When a (1 0 1)-oriented CaTaIr surface [No. 129] (7.5 Å thick film) is calculated with PBEsol, the density of states within about 0.2 eV of the Fermi level is 0.933 states/eV per atom.

When substitutional Mo on the Rh site (Mo$_{\mathrm{Rh}}$) in L12 TaRh$_{3}$ (substituted fraction x = 1/24) is calculated with PBEsol+DMFT, the largest lasting moment of a d shell in the paramagnet is 0.203 μB and the largest instantaneous moment of a d shell is 1.737 μB.